[G0W0@r2SCAN] CaAgBr3 [P-3m1]: offset of the lowest direct bandgap above the fundamental bandgap in one-shot GW before excitonic corrections = 0.00 eV
[r2SCAN+rVV10] CsSi2O3N [Imma, orthorhombic]: formation energy = -2.5 eV atom⁻¹
[PBE] ZnFe [P4/mmm, tetragonal]: cell volume per atom = 13 Å^3/atom
[r2SCAN] Mn4ThAs4 [P2/m, monoclinic]: net magnetic moment μ = 0.0 μB/atom
[HSE06] Mg6PtO8 [Fm-3m]: calculated E_gap = 4.4 eV
[rev-vdW-DF2] Na2PtSe2 [Cmc21]: density ρ = 5.87 g cm⁻³, E_compound − E_competing phases = -20 meV atom⁻¹
[r2SCAN] NiCo2FeSe4 [I-4]: net magnetic moment μ = 0.0 μB/atom
[r2SCAN] Ba2BiNpO6 [C2/m]: formation energy = -2.8 eV atom⁻¹
[r2SCAN] CoK2H7 [P3m1, trigonal], no spin: cell volume per atom = 12 Å^3/atom
[r2SCAN+rVV10] LaO2H [I4/mcm, tetragonal]: K0 = 155 GPa
[r2SCAN] NdVGe3 [P63/mmc] (remark: 4f moments left out): net magnetic moment μ = 0.0 μB/atom
[r2SCAN] NiYSi [P-6m2, hexagonal]: cell volume per atom = 18 Å^3/atom
[HSE06+D3] KSbS2 [Cc]: cell volume per atom = 26 Å^3/atom
[PBEsol+DMFT at 600 K] cubic lanthanum titanium trioxide [Pm-3m, cubic], double counting: following, kelvin: 600: relative DMFT spectral weight of the magnetic ions at the poorer gap edge (taken as 0 for no gap or a gap set by a wide band) = 0.0 %
[PBE] DyPtIn [P-62m]: modulus of rigidity = 31.6 GPa, elastic modulus (E) = 86 GPa
[r2SCAN] PdAgF3 [Pnma, orthorhombic]: calculated min. direct gap = 1.87 eV
[r2SCAN] Na2RuP [P4/nmm]: K0 = 31 GPa
[r2SCAN] LiBAs2 [Pm, monoclinic], no spin: K0 = 58 GPa
[r2SCAN] PdCuO2 [Pmna, orthorhombic]: maximum local magnetic moment = 0.58 Bohr magnetons, magnetisation μ0M = 0.00 T, energy by which FM order is favored over the best competing order = -50 meV per magnetic atom
[r2SCAN] BeNiB [Pnma, orthorhombic], no spin: K0 = 192 GPa
[PBE with spin-orbit coupling, by independent particles and with the shift to HSE06's gap, where absorption reaches 1 per μm] Cs2PtI6 [Fm-3m], gap: HSE06, wavelength: 589, thickness: 500 (remark: by direct transitions alone, 0.32 eV above the indirect gap): photon energy at α = 1 × 10⁴ cm⁻¹ including spin-orbit coupling (SOC) = 1.40 eV
[HSE06] AgNO2 [Imm2]: calculated E_gap = 2.7 eV
[r2SCAN] TiCu3NaS4 [P-43m, cubic]: r2SCAN-calculated ε_inf = 5.79
[r2SCAN+rVV10] Sb3AsTe3 [R3m, rhombohedral]: net magnetic moment μ = 0.0 μB/atom
[HSEsol] ScCuSrS3 [Cmcm, orthorhombic]: cell volume per atom = 19 Å^3/atom
[HSE06] NbScLaNaO6 [C2/m, monoclinic]: calculated min. direct gap = 4.72 eV
[r2SCAN] rubidium dihydrogen phosphate (RbH2PO4) [P2/m, monoclinic]: density ρ = 3.82 g cm⁻³, E_compound − E_competing phases = 582 meV atom⁻¹, cohesion energy = 3.90 eV atom⁻¹ [measured: RbH2PO4 (I-42d): density = 2.805 g/cm³ (single crystal)]
[r2SCAN] Mn2Nb3Ge3O [P6_3/mcm, hexagonal]: net magnetic moment μ = 0.0 μB/atom
[HSEsol] ZrIBr [P2_1/m, monoclinic]: cell volume per atom = 30 Å^3/atom
[r2SCAN+U] FeCrF7 [Imma]: net magnetic moment μ = 0.0 μB/atom
[r2SCAN+rVV10] GaPd2Ba [P6_3/mmc, hexagonal]: density ρ = 7.51 g cm⁻³, E_compound − E_competing phases = 32 meV atom⁻¹, cohesion energy = 4.23 eV atom⁻¹, density of states at the Fermi level = 0.47 per eV per atom
[r2SCAN] CoCsS2 [Cmce, orthorhombic]: density ρ = 3.73 g cm⁻³, E_compound − E_competing phases = 23 meV atom⁻¹, cohesion energy = 3.67 eV atom⁻¹